First-principles data

Formula & Symmetry & Method & Formation enthalpy [eV/atom] \\
\hline
Ti4Fe2O & Fd-3m & r2SCAN meta-GGA & -0.96 \\
Cd4OS3 & I-42m, no. 121 & r2SCAN+rVV10 & -0.86 \\
V5B6 & Cmmm, no. 65 & r2SCAN meta-GGA & -0.89 \\
Ti4W2O & Fd-3m & r2SCAN meta-GGA & -0.69 \\